DFT results

Crystal, Space group, Case, Method, Remark, Result
GaAs, -, "calcium substituting for gallium, ground-state structure at each charge state q", HSE, -, "one third of the trace of the isotropic elastic dipole tensor, Tr(P)/3, in the -1 charge state with the Fermi energy at the valence-band edge (positive if the defect expands the lattice) 9.7 eV"
zinc-blende AlAs, F-43m, "interstitial Sn, in the lowest form on its migration path", r²SCAN, a rival form or path lies close; not checked against measurements, "one third of the trace of the isotropic elastic dipole tensor, Tr(P)/3, in the +2 charge state with the Fermi energy at the valence-band edge (positive if the defect expands the lattice) 12.6 eV"
β-SiC, -, "platinum substituting for silicon, ground-state structure at each charge state q", DD-r2SCAN, the spin is unsure; not checked against measurements, "one third of the trace of the isotropic elastic dipole tensor, Tr(P)/3, in the -1 charge state with the Fermi energy at the valence-band edge (positive if the defect expands the lattice) 11.3 eV"
Co, Fm-3m, Ga on Co's site, GGA-PBEsol, the same calculation in RPBE missed its lab check, "elastic dipole P, with Pij = P δij (positive for expansion of the host) 3.2 eV"
GaSb, -, "gallium vacancy, ground-state structure at each charge state q", HSE, not checked against measurements, "one third of the trace of the isotropic elastic dipole tensor, Tr(P)/3, in the -3 charge state with the Fermi energy at the valence-band edge (positive if the defect expands the lattice) -6.9 eV"
InP, -, "tantalum substituting for indium, ground-state structure at each charge state q", r²SCAN, -, "one third of the trace of the isotropic elastic dipole tensor, Tr(P)/3, in the +2 charge state with the Fermi energy at the valence-band edge (positive if the defect expands the lattice) 0.3 eV"
MgO, -, "nickel substituting for magnesium, ground-state structure at each charge state q", DD-r2SCAN, the supercell may bias an open shell's anisotropy; not checked against measurements, "elastic dipole P at charge 0, with Pij = P δij (positive for expansion of the host) -0.4 eV"
zinc-blende ZnSe, F-43m, "Fe on Zn's site, in its lowest form at each charge", HSE, not checked against measurements, "elastic dipole P at charge 0, with Pij = P δij (positive for expansion of the host) 0.7 eV"
Ge, -, "substitutional technetium, ground-state structure at each charge state q", HSE, -, "one third of the trace of the isotropic elastic dipole tensor, Tr(P)/3, in the -1 charge state with the Fermi energy at the valence-band edge (positive if the defect expands the lattice) -0.6 eV"